{"compound": "Sr₇SnB₆O₁₈", "space_group": "R-3", "method": "r2SCAN", "average volume of strontium atoms by Bader partitioning [Å3]": 16.7, "average volume of tin atoms by Bader partitioning [Å3]": 9.9, "average volume of boron atoms by Bader partitioning [Å3]": 1.6, "average volume of oxygen atoms by Bader partitioning [Å3]": 15.5}
{"compound": "orthorhombic Ba₂SiO₄", "space_group": "Pnma", "method": "r2SCAN", "average volume of barium atoms by Bader partitioning [Å3]": 23.2, "average volume of silicon atoms by Bader partitioning [Å3]": 2.8, "average volume of oxygen atoms by Bader partitioning [Å3]": 15.7}